La₂YAg₂ (space group P2₁/m) by r²SCAN → spectral width of the indefinite-permittivity range 0.00 eV, mean interband ε″ (800–2500 nm) 45
Zr6Ru5Pt (space group Immm) by r²SCAN → N(EF) with SOC 0.61 per eV per atom, cohesion energy calculated with SO coupling 6.49 eV/atom
FeNi6Zn (space group P4/mmm) by r²SCAN → Fe magnetic moment 3.14 μ_B, Zn magnetic moment -0.04 μ_B
C₁₀H₈B₂N₄F₄ (space group C2/m) by r2SCAN+rVV10 → mh* (5° from a*) 0.77 m_e, mh* along b 3.0 m_e, mh* (5° from c) 4.4 m_e
CsRbAu₂ZrTe₄ (space group P2) by r2SCAN+rVV10 → electron effective mass mn* (density of states) 0.77 m_e, 300 K effective density of conduction-band states NC 1.7e+19 cm^-3, energy separation between the two lowest conduction bands 0.57 eV, effective mass (holes) 0.89 m_e, m*_DOS,h 1.1 m_e, valence band effective density of states Nv at 300 K 3e+19 cm^-3
Rb₃DySc₂Se₆ (space group C2/m) by r2SCAN+rVV10 → electron occupation of the 4p subshell per rubidium atom 6.0, Rb 4p-band center vs. VBM (occupied states) -10.83 eV, electron occupation of the 5d subshell per dysprosium atom 1.8, electron occupation of the 3d subshell per scandium atom 1.6, electron occupation of the 4p subshell per selenium atom 4.9, Se 4p-band center vs. VBM (occupied states) -1.79 eV
Mg₃MnTa₂N₆ (space group C2/m) by HSE06 → calculated minimum direct band gap 0.97 eV
Rb₂Cu(SO₄)₂·6H₂O (space group P2₁/c) by HSE06 → largest absolute integrated magnetization in any Cu atomic sphere 0.81 μ_B